First-principles data

Within r²SCAN+DMFT at 600 K with a fixed double counting, NbSe5 in Cmcm is found to have a magnetic ions' share of the states at the poorer edge of the gap by DMFT, taken as 0 if there is no gap or a wide band sets it of 0.00 %.

Within PBEsol+DMFT at 600 K with a fixed double counting, Ti4Mn6AlGe in R-3m is found to have a magnetic ions' share of the states at the poorer edge of the gap by DMFT, taken as 0 if there is no gap or a wide band sets it of 0.00 %.

Within PBEsol+DMFT at 600 K with a fixed double counting, rhombohedral Cu3Pt2Ni3 in R-3m (double counting: fixed, bands: pbesol, kelvin: 600) is found to have a magnetic ions' share of the states at the poorer edge of the gap by DMFT, taken as 0 if there is no gap or a wide band sets it of 0.00 %.

Within PBEsol+DMFT at 600 K with a fixed double counting, hexagonal Mn4TaTi in P6_3mc (double counting: fixed, bands: pbesol, kelvin: 600) is found to have a magnetic ions' share of the states at the poorer edge of the gap by DMFT, taken as 0 if there is no gap or a wide band sets it of 0.00 %.

rhombohedral VPdSe4 in R-3m (double counting: fixed, bands: r2scan, kelvin: 600) was studied in r²SCAN+DMFT at 600 K with a fixed double counting, where its magnetic ions' share of the states at the poorer edge of the gap by DMFT, taken as 0 if there is no gap or a wide band sets it equals 0.00 %.

Within r²SCAN+DMFT at 600 K with a fixed double counting, Co3Ge in Fm-3m (double counting: fixed, bands: r2scan, kelvin: 600) is found to have a magnetic ions' share of the states at the poorer edge of the gap by DMFT, taken as 0 if there is no gap or a wide band sets it of 0.00 %.

Within PBEsol+DMFT at 600 K with a fixed double counting, hexagonal PtPd6CoSi4 in P-62m (double counting: fixed, bands: pbesol, kelvin: 600) is found to have a magnetic ions' share of the states at the poorer edge of the gap by DMFT, taken as 0 if there is no gap or a wide band sets it of 0.00 %.

tetragonal RhTa in P4/mmm was studied in PBEsol+DMFT at 600 K with a fixed double counting, where its magnetic ions' share of the states at the poorer edge of the gap by DMFT, taken as 0 if there is no gap or a wide band sets it equals 0.00 %.